Formula & System & Method & Rh···F separation in the bond undergoing cleavage [angstrom] & Mayer bond index of the breaking Rh···F bond & H···O separation in the bond undergoing cleavage [angstrom] & Mayer bond index of the breaking H···O bond & Forming Rh–O bond length [angstrom] & Rh–O Mayer bond order (forming bond) \\
\hline
the transition state of the gas-phase protolysis Rh(CH3O)2F4 + CH3OH → Rh(CH3O)3F3 + HF & quartet path & ωB97X-D3(BJ) & 3.25 & 0.05 & 1.66 & 0.12 & 3.10 & 0.05 \\